DFT results

At the PET-OMat-S+D3(BJ) (machine-learned potential) level, aluminum oxide (#148) (-0.8% biaxial strain in the (0001) plane) shows an energy relative to the unstrained structure of 2.013 meV per atom and an avg. in-plane stress (+ = tension) of -4.534 GPa.
At the rigid-ion Morse (force field) level, CoZnSiO4 (Imma) (+2% biaxial strain in the (100) plane, other dimensions held) shows an energy relative to the unstrained structure of 9.835 meV per atom and an avg. in-plane stress (+ = tension) of 7.555 GPa.
At the EAM (force field) level, Co₂PtAl (#47) (+0.8% biaxial strain in the (100) plane) shows an energy relative to the unstrained structure of 1.274 meV per atom and an avg. in-plane stress (+ = tension) of 1.933 GPa.
According to GFN1-xTB (tight binding), 4H-germanium (+2.25% biaxial strain in the (10-10) plane) has an energy relative to the unstrained structure of 9.331 meV per atom and an avg. in-plane stress (+ = tension) of 2.673 GPa.